Computed values

formula  space group  case  functional  result  expt.
PrCo2Ge2  I4/mmm, #139  no spin  PBE  density 7.95 g/cm³; states at Fermi level 0.71 per eV per atom  -
RbSr2I4Br  I4/mcm, #140  -  r²SCAN+rVV10  density 4.62 g/cm³; cohesive energy 3.48 eV/atom  -
KLaCo2O5  P4/mmm, #123  -  r²SCAN+U  density 5.33 g/cm³; energy above competing phases 73 meV/atom  -
Li6ReO6  P-1, #2  -  r²SCAN  density 4.43 g/cm³; energy above competing phases 21 meV/atom; cohesive energy 4.69 eV/atom  -
Tl2SrF4  Pbam, #55  -  PBE  density 6.02 g/cm³; energy above competing phases 49 meV/atom; cohesive energy 4.09 eV/atom  -
CaCuZn2Al4  P4/mmm, #123  -  r²SCAN  density 4.01 g/cm³; cohesive energy 3.20 eV/atom; states at Fermi level 0.27 per eV per atom  -
LaHf4Zn8  P6/mmm, #191  -  r²SCAN  density 9.82 g/cm³; energy above competing phases 18 meV/atom; cohesive energy 3.45 eV/atom; states at Fermi level 0.63 per eV per atom  -
zinc-blende ZnSe  F-43m  -  r²SCAN  density 5.27 g/cm³; cohesive energy 2.85 eV/atom  density 5.26 g/cm³ (300 K), cohesive energy 2.58 eV per atom (bulk 3D crystal)
Na2Li4Si2O7  C2, #5  -  r²SCAN  density 2.44 g/cm³; energy above competing phases 85 meV/atom; cohesive energy 4.99 eV/atom  -
In2PaF7  C2/c, #15  -  r²SCAN  density 5.85 g/cm³; energy above competing phases 23 meV/atom; cohesive energy 4.92 eV/atom  -
TiMoP2  Imm2, #44  -  PBE  density 5.77 g/cm³; energy above competing phases 12 meV/atom; cohesive energy 5.57 eV/atom; states at Fermi level 0.13 per eV per atom  -
Ni3Te2S2  R-3c, #167  -  r²SCAN  density 6.50 g/cm³; cohesive energy 3.72 eV/atom; states at Fermi level 0.72 per eV per atom  -
NaTl2WF6  Fm-3m, #225  -  r²SCAN  density 7.60 g/cm³; cohesive energy 4.17 eV/atom  -
Ca5Rh9Si4  R-3m, #166  -  r²SCAN  density 6.79 g/cm³; energy above competing phases -44 meV/atom; cohesive energy 5.16 eV/atom; states at Fermi level 0.27 per eV per atom  -
Mg2SiS4  I-42m, #121  -  r²SCAN+rVV10  density 2.11 g/cm³; energy above competing phases 70 meV/atom; cohesive energy 4.23 eV/atom  -
MgCdSe2  Pmc21  -  r²SCAN+rVV10  density 4.50 g/cm³; energy above competing phases 12 meV/atom; cohesive energy 3.23 eV/atom  -
Ta4CoSi  I422, #97  -  r²SCAN  density 14.29 g/cm³; energy above competing phases -35 meV/atom; cohesive energy 7.30 eV/atom; states at Fermi level 0.95 per eV per atom  -
EuCoO3  Pm-3m, #221  -  PBE  density 7.88 g/cm³; energy above competing phases 61 meV/atom; cohesive energy 5.16 eV/atom; states at Fermi level 1.52 per eV per atom  -
AcAu2  I41/amd  -  r²SCAN  density 12.71 g/cm³; energy above competing phases 36 meV/atom; cohesive energy 4.34 eV/atom; states at Fermi level 0.51 per eV per atom  -
K2ReOF4  P4/mmm, #123  -  r²SCAN  density 4.32 g/cm³; energy above competing phases 45 meV/atom; cohesive energy 4.51 eV/atom  -
PbFeGaO4  C2  -  r²SCAN+U  density 6.09 g/cm³  -
CsV2O5  P4/nmm, #129  -  r²SCAN+U  density 3.30 g/cm³; energy above competing phases 8 meV/atom  CsV2O5 (monoclinic, P21/c): density 3.87 g/cm³
MnIrSi  Pnma, #62  -  PBE  density 10.78 g/cm³; energy above competing phases -27 meV/atom; cohesive energy 5.79 eV/atom; states at Fermi level 0.09 per eV per atom  -
ReAlGe  I4mm, #107  -  r²SCAN  density 11.13 g/cm³; energy above competing phases -23 meV/atom; cohesive energy 5.27 eV/atom  -
Li5Ni13O18  I41/amd, #141  -  r²SCAN+U  density 5.77 g/cm³; energy above competing phases 32 meV/atom; states at Fermi level 0.17 per eV per atom  -
AgCuF4  P21/c, #14  -  r²SCAN  density 5.52 g/cm³; energy above competing phases 15 meV/atom; cohesive energy 3.29 eV/atom  -
KFe4As4  Cmmm, #65  -  r²SCAN+rVV10  density 4.56 g/cm³; cohesive energy 3.81 eV/atom; states at Fermi level 0.266 per eV per atom  -
PtIn  C2/m, #12  -  r²SCAN  density 13.65 g/cm³; energy above competing phases 54 meV/atom; cohesive energy 4.61 eV/atom; states at Fermi level 0.33 per eV per atom  -
Ca5Pb3  P63/mcm, #193  -  PBE  density 5.07 g/cm³; energy above competing phases 20 meV/atom; cohesive energy 2.83 eV/atom; states at Fermi level 0.79 per eV per atom  -
HgBO2  P-1  -  r²SCAN+rVV10  density 6.94 g/cm³; energy above competing phases 33 meV/atom; cohesive energy 4.90 eV/atom  -
sylvanite AgAuTe4  -  -  r²SCAN  density 7.67 g/cm³; energy above competing phases -27 meV/atom; cohesive energy 2.64 eV/atom  density 8.16 g/cm³ (sylvanite, from specific gravity)
Fe5CoPd2  R-3m, #166  -  r²SCAN  density 8.88 g/cm³; cohesive energy 4.54 eV/atom; states at Fermi level 0.847 per eV per atom  -